Calculated properties

Compound; Space group; Case; Theory; Result
orthorhombic Ag2Pd2Sn3; Amm2; -; DFT (PBEsol); volume 20.1 Å³/atom
Zr4PtCu; I422; -; EAM (force field); "shear modulus (Hill average) 20.92 GPa; Young's modulus (Hill average) 59.29 GPa; elastic constant C11 132.4 GPa; elastic constant C12 126.3 GPa; elastic constant C13 100.0 GPa; elastic constant C33 158.5 GPa"
CsMg3ZnPAs2; Pmm2; -0.5% biaxial strain in the (010) plane; HSE06 hybrid DFT; "onset of strong absorption (10 per μm) 2.939 eV; reflectance at 589 nm 25.50 %; refractive index at 589 nm 3.036; extinction coefficient at 589 nm 0.107; refractive index at 193 nm 1.311; extinction coefficient at 193 nm 2.220"
orthorhombic Br5GaSn; Immm; -; r2SCAN-L; theoretical smallest direct gap 1.258 eV
cubic RhSn2; Fm-3m; -; HSE06 hybrid DFT; "density of states within about 0.2 eV of the Fermi level 0.316 states/eV per atom; mean Fermi velocity 10.20 10⁵ m/s; shear modulus (Hill average) 34.91 GPa; Young's modulus (Hill average) 95.25 GPa; elastic constant C11 168.3 GPa; elastic constant C12 90.94 GPa"
tetragonal Ga3Pt4Y2Zn; P-4m2; ε_[110] = -3.6%, uniaxial; r2SCAN meta-GGA; "lattice constant a 4.004 Å; lattice constant c 11.22 Å; density 11.39 g/cm³; mean distance to the nearest neighbour 2.605 Å; shortest distance from Y to its first shell of neighbours 2.993 Å; longest distance from Y to its first shell of neighbours 3.477 Å"
hexagonal LiS; P6_3/mmc; under biaxial strain of +1.5% in the (0001) plane; MN15; theoretical band gap 4.48 eV
trigonal F6Mn2Pb; P-31m; -; LDA+U; largest spin moment on one atom 4.642 μB
monoclinic ordered Mg2TeI1.5Br0.5; Cm; -; HISS; theoretical band gap 2.58 eV
tetragonal B2Mo2Ta; P4/mbm; under biaxial strain of +0.8% in the (001) plane; PET-OMat-S (machine-learned potential); "energy relative to the unstrained cell 2.359 meV/atom; mean in-plane stress, positive in tension 3.903 GPa"
tetragonal CoCuTi6; I4/mmm; -; EAM (force field); lowest optical phonon at the zone centre (negative if imaginary) 103.2 cm⁻¹
monoclinic BrIOSc2; C2/m; -; HSE06+D3(BJ); theoretical smallest direct gap 0.654 eV
La2FeAlO6; C2/m; +1% biaxial strain in the (001) plane; DFT (PBEsol); magnetic moment 0.50 μB/atom
trigonal Al2SSe2; P-3m1; -; r2SCAN+rVV10; "shear modulus (Hill average) 18.74 GPa; Young's modulus (Hill average) 48.80 GPa; elastic constant C11 130.5 GPa; elastic constant C12 58.82 GPa; elastic constant C13 8.58 GPa"
trigonal As5Ga6Sb; P3m1; at the lattice parameters of Al6As5Sb; HSE06 hybrid DFT; theoretical smallest direct gap 0.439 eV
rhombohedral Al4N3P; R3m; -; PET-OMat-S (machine-learned potential); "elastic constant C44 69.29 GPa; Poisson's ratio (Hill average) 0.264; Vickers hardness (empirical estimate) 11.90 GPa; longitudinal speed of sound in a polycrystal 9.082 km/s; transverse speed of sound in a polycrystal 5.146 km/s; elastic Debye temperature 731.8 K"